{"formula": "Lu3BiO3", "sg": "C2/m", "xc": "MACE-MPA-0 (machine-learned potential)", "remark": "doubtful: it relaxed to a cell whose proportions differ from the given one's by over 8%", "shear modulus (Hill average) [GPa]": 36.21, "Young's modulus (Hill average) [GPa]": 95.87, "highest zone-centre vibration of the computed cell [cm⁻¹]": 468.8, "Poisson's ratio (Hill average)": 0.324, "longitudinal speed of sound in a polycrystal [km/s]": 3.675, "transverse speed of sound in a polycrystal [km/s]": 1.876}
{"formula": "ordered SrS0.25Se0.75", "sg": "P4/mmm", "xc": "PET-OMAD-S (machine-learned potential)", "shear modulus (Hill average) [GPa]": 28.53, "Young's modulus (Hill average) [GPa]": 71.23, "elastic constant C11 [GPa]": 83.05, "elastic constant C12 [GPa]": 41.59, "elastic constant C13 [GPa]": 16.71, "elastic constant C33 [GPa]": 108.2}
{"formula": "Sr4In6O12Te", "sg": "I-43m", "xc": "MACE-MPA-0 (machine-learned potential)", "shear modulus (Hill average) [GPa]": 7.08, "Young's modulus (Hill average) [GPa]": 20.35, "elastic constant C11 [GPa]": 60.06, "elastic constant C12 [GPa]": 50.90, "elastic constant C44 [GPa]": 9.49, "Poisson's ratio (Hill average)": 0.437}
{"formula": "TaV2MoO6", "sg": "R3", "xc": "SevenNet-l3i5 (machine-learned potential)", "shear modulus (Hill average) [GPa]": 54.64, "Young's modulus (Hill average) [GPa]": 145.3, "elastic constant C11 [GPa]": 207.9, "elastic constant C12 [GPa]": 103.2, "elastic constant C13 [GPa]": 112.1, "elastic constant C33 [GPa]": 207.9}
{"formula": "ordered SiSe1.75S0.25", "sg": "P3m1", "xc": "LDA", "shear modulus (Hill average) [GPa]": 28.53, "Young's modulus (Hill average) [GPa]": 69.85, "highest zone-centre vibration of the computed cell [cm⁻¹]": 481.1, "energy of mixing from SiS2 and SiSe2 in the P-3m1 structure [meV/atom]": 6.771, "Poisson's ratio (Hill average)": 0.224}
{"formula": "InB3N4", "sg": "P-43m", "xc": "PBEsol", "shear modulus (Hill average) [GPa]": 150.3, "Young's modulus (Hill average) [GPa]": 382.0, "elastic constant C11 [GPa]": 457.2, "elastic constant C12 [GPa]": 187.6, "elastic constant C44 [GPa]": 161.7}
{"formula": "K2LaYO4", "sg": "P2/m", "xc": "SevenNet-0 (machine-learned potential)", "shear modulus (Hill average) [GPa]": 36.10, "Young's modulus (Hill average) [GPa]": 92.86, "Poisson's ratio (Hill average)": 0.286, "longitudinal speed of sound in a polycrystal [km/s]": 5.276, "transverse speed of sound in a polycrystal [km/s]": 2.888, "elastic Debye temperature [K]": 367.6}
{"formula": "PbCdBr2I2", "sg": "C2/m", "xc": "PET-OMat-S+D3(BJ) (machine-learned potential)", "shear modulus (Hill average) [GPa]": 6.91, "Young's modulus (Hill average) [GPa]": 17.91, "Poisson's ratio (Hill average)": 0.296}
{"formula": "RbSnS2F", "sg": "P21/m", "xc": "PET-MAD-S 1.6 (machine-learned potential)", "shear modulus (Hill average) [GPa]": 14.99, "Young's modulus (Hill average) [GPa]": 37.57, "Poisson's ratio (Hill average)": 0.253, "longitudinal speed of sound in a polycrystal [km/s]": 3.395, "transverse speed of sound in a polycrystal [km/s]": 1.952, "elastic Debye temperature [K]": 223.0}
{"formula": "RbK2AgO2", "sg": "I4/mmm", "xc": "PET-OMat-S (machine-learned potential)", "shear modulus (Hill average) [GPa]": 5.40, "Young's modulus (Hill average) [GPa]": 15.23, "elastic constant C11 [GPa]": 48.77, "elastic constant C12 [GPa]": 10.57, "elastic constant C13 [GPa]": 18.85, "elastic constant C33 [GPa]": 60.61}
{"formula": "Ag2AuCu5", "sg": "Cmmm", "xc": "EAM (force field)", "remark": "doubtful: it relaxed to a cell whose proportions differ from the given one's by over 8%", "shear modulus (Hill average) [GPa]": 26.23, "Young's modulus (Hill average) [GPa]": 73.80, "highest zone-centre vibration of the computed cell [cm⁻¹]": 219.0, "energy of mixing from Au3Cu5 and Ag3Cu5 in the Cmmm structure [meV/atom]": 4.467, "Poisson's ratio (Hill average)": 0.407, "longitudinal speed of sound in a polycrystal [km/s]": 3.938}
{"formula": "In4GaAs4P", "sg": "Imm2", "xc": "MACE-MPA-0 (machine-learned potential)", "shear modulus (Hill average) [GPa]": 23.86, "Young's modulus (Hill average) [GPa]": 62.66, "highest zone-centre vibration of the computed cell [cm⁻¹]": 302.9, "energy of mixing from Ga5As4P and In5As4P in the Imm2 structure [meV/atom]": 14.02, "Poisson's ratio (Hill average)": 0.313, "Vickers hardness (empirical estimate) [GPa]": 3.603}
{"formula": "ZrCdCu", "sg": "P-6m2", "xc": "MACE-MPA-0 (machine-learned potential)", "shear modulus (Hill average) [GPa]": 39.99, "Young's modulus (Hill average) [GPa]": 105.3, "elastic constant C11 [GPa]": 176.1, "elastic constant C12 [GPa]": 84.68, "elastic constant C13 [GPa]": 58.41, "elastic constant C33 [GPa]": 128.2}
{"formula": "Y3NiIn2Al3", "sg": "P-62m", "xc": "MACE-MPA-0 (machine-learned potential)", "shear modulus (Hill average) [GPa]": 42.92, "Young's modulus (Hill average) [GPa]": 108.0, "elastic constant C11 [GPa]": 112.6, "elastic constant C12 [GPa]": 44.56, "elastic constant C13 [GPa]": 59.21, "elastic constant C33 [GPa]": 123.4}
{"formula": "Ca2SrO3", "sg": "P-3m1", "xc": "rigid-ion Morse (force field)", "shear modulus (Hill average) [GPa]": 56.26, "Young's modulus (Hill average) [GPa]": 142.8, "elastic constant C11 [GPa]": 172.4, "elastic constant C12 [GPa]": 58.18, "elastic constant C13 [GPa]": 76.84, "elastic constant C33 [GPa]": 157.6}
{"formula": "ordered In0.8Al0.2P", "sg": "R3m", "xc": "GFN1-xTB (tight binding)", "shear modulus (Hill average) [GPa]": 26.18, "Young's modulus (Hill average) [GPa]": 69.55, "elastic constant C11 [GPa]": 105.5, "elastic constant C12 [GPa]": 51.69, "elastic constant C13 [GPa]": 44.15, "elastic constant C33 [GPa]": 117.6}
{"formula": "La2PtGa3", "sg": "Imm2", "xc": "PET-OMAD-S (machine-learned potential)", "shear modulus (Hill average) [GPa]": 24.78, "Young's modulus (Hill average) [GPa]": 67.28, "Poisson's ratio (Hill average)": 0.357, "longitudinal speed of sound in a polycrystal [km/s]": 3.666, "transverse speed of sound in a polycrystal [km/s]": 1.727, "elastic Debye temperature [K]": 204.3}
{"formula": "WAs2", "sg": "P-6m2", "xc": "PBEsol", "shear modulus (Hill average) [GPa]": 58.62, "Young's modulus (Hill average) [GPa]": 151.2, "elastic constant C11 [GPa]": 167.3, "elastic constant C12 [GPa]": 63.06, "elastic constant C13 [GPa]": 90.04, "elastic constant C33 [GPa]": 324.9}
{"formula": "Zr2CdN", "sg": "Cmcm", "xc": "PET-OMat-S (machine-learned potential)", "shear modulus (Hill average) [GPa]": 68.87, "Young's modulus (Hill average) [GPa]": 172.5, "Poisson's ratio (Hill average)": 0.253, "longitudinal speed of sound in a polycrystal [km/s]": 5.278, "transverse speed of sound in a polycrystal [km/s]": 3.037, "elastic Debye temperature [K]": 389.2}
{"formula": "InAlGa2Sb4", "sg": "Amm2", "xc": "PET-OMAD-S (machine-learned potential)", "shear modulus (Hill average) [GPa]": 25.85, "Young's modulus (Hill average) [GPa]": 65.83, "Poisson's ratio (Hill average)": 0.274, "Vickers hardness (empirical estimate) [GPa]": 3.903, "longitudinal speed of sound in a polycrystal [km/s]": 3.958, "transverse speed of sound in a polycrystal [km/s]": 2.210}
{"formula": "AgCu5", "sg": "Pmmm", "xc": "EAM (force field)", "shear modulus (Hill average) [GPa]": 32.82, "Young's modulus (Hill average) [GPa]": 90.14, "Poisson's ratio (Hill average)": 0.373, "longitudinal speed of sound in a polycrystal [km/s]": 4.252, "transverse speed of sound in a polycrystal [km/s]": 1.911, "elastic Debye temperature [K]": 272.2}
{"formula": "Ba2SrTeS2", "sg": "Cm", "xc": "PET-OMat-S (machine-learned potential)", "shear modulus (Hill average) [GPa]": 21.14, "Young's modulus (Hill average) [GPa]": 53.06, "highest zone-centre vibration of the computed cell [cm⁻¹]": 209.5, "energy of mixing from Ba2SrS3 and Ba2SrTe3 in the P-3m1 structure [meV/atom]": 48.97, "Poisson's ratio (Hill average)": 0.255, "longitudinal speed of sound in a polycrystal [km/s]": 3.837}
{"formula": "CsRbCaF4", "sg": "I4mm", "xc": "PBEsol", "shear modulus (Hill average) [GPa]": 16.80, "Young's modulus (Hill average) [GPa]": 43.86, "elastic constant C11 [GPa]": 79.63, "elastic constant C12 [GPa]": 15.70, "elastic constant C13 [GPa]": 20.47}
{"formula": "SrCu2Al3", "sg": "P6/mmm", "xc": "SevenNet-l3i5 (machine-learned potential)", "shear modulus (Hill average) [GPa]": 29.20, "Young's modulus (Hill average) [GPa]": 77.23, "elastic constant C11 [GPa]": 105.7, "elastic constant C12 [GPa]": 51.38, "elastic constant C13 [GPa]": 57.14, "elastic constant C33 [GPa]": 110.6}
{"formula": "Ag6Al", "sg": "C2/m", "xc": "MACE-MPA-0 (machine-learned potential)", "shear modulus (Hill average) [GPa]": 22.54, "Young's modulus (Hill average) [GPa]": 62.02, "Poisson's ratio (Hill average)": 0.376, "longitudinal speed of sound in a polycrystal [km/s]": 3.526, "transverse speed of sound in a polycrystal [km/s]": 1.573, "elastic Debye temperature [K]": 203.3}
{"formula": "Sn2OFI", "sg": "Cmme", "xc": "PBEsol", "shear modulus (Hill average) [GPa]": 18.91, "Young's modulus (Hill average) [GPa]": 49.12, "highest zone-centre vibration of the computed cell [cm⁻¹]": 398.6, "Poisson's ratio (Hill average)": 0.299, "longitudinal speed of sound in a polycrystal [km/s]": 3.264, "transverse speed of sound in a polycrystal [km/s]": 1.748}
{"formula": "ZnMoN2", "sg": "P63/mmc", "xc": "SevenNet-0 (machine-learned potential)", "shear modulus (Hill average) [GPa]": 100.6, "Young's modulus (Hill average) [GPa]": 276.0, "elastic constant C11 [GPa]": 477.7, "elastic constant C12 [GPa]": 285.9, "elastic constant C13 [GPa]": 277.1, "elastic constant C33 [GPa]": 609.0}
{"formula": "HgGaBr", "sg": "P3m1", "xc": "r²SCAN+rVV10", "shear modulus (Hill average) [GPa]": 6.78, "Young's modulus (Hill average) [GPa]": 18.31, "elastic constant C11 [GPa]": 33.64, "elastic constant C12 [GPa]": 16.92, "elastic constant C13 [GPa]": 17.22, "elastic constant C33 [GPa]": 20.61}
{"formula": "InGaAlP3", "sg": "Imm2", "xc": "PET-OMAD-S+D3(BJ) (machine-learned potential)", "shear modulus (Hill average) [GPa]": 36.39, "Young's modulus (Hill average) [GPa]": 94.84, "Poisson's ratio (Hill average)": 0.303, "Vickers hardness (empirical estimate) [GPa]": 5.495, "longitudinal speed of sound in a polycrystal [km/s]": 5.706, "transverse speed of sound in a polycrystal [km/s]": 3.033}
{"formula": "Y2ScInN4", "sg": "P4/mmm", "xc": "MACE-MPA-0 (machine-learned potential)", "shear modulus (Hill average) [GPa]": 117.4, "Young's modulus (Hill average) [GPa]": 282.7, "elastic constant C11 [GPa]": 309.1, "elastic constant C12 [GPa]": 81.84, "elastic constant C13 [GPa]": 83.82, "elastic constant C33 [GPa]": 313.9}
{"formula": "AgHg2AlSe4", "sg": "I-42m", "xc": "SevenNet-l3i5 (machine-learned potential)", "shear modulus (Hill average) [GPa]": 13.66, "Young's modulus (Hill average) [GPa]": 37.24, "elastic constant C11 [GPa]": 58.96, "elastic constant C12 [GPa]": 39.93, "elastic constant C13 [GPa]": 39.60, "elastic constant C33 [GPa]": 53.41}
{"formula": "TaRhNi2", "sg": "P4/mmm", "xc": "PET-OMAD-S (machine-learned potential)", "shear modulus (Hill average) [GPa]": 110.0, "Young's modulus (Hill average) [GPa]": 284.6, "elastic constant C11 [GPa]": 362.6, "elastic constant C12 [GPa]": 192.7, "elastic constant C13 [GPa]": 161.1, "elastic constant C33 [GPa]": 327.4}